{"formula": "boron atom adsorbed on the (110) surface of niobium", "case": "1.6 B atoms/nm², most stable site", "xc": "rev-vdW-DF2", "Δz of B from the topmost clean-surface atoms (positive outward) [Å]": 0.46, "r(B–nearest Nb) [Å]": 2.12, "QTAIM charge of B [e]": -1.17}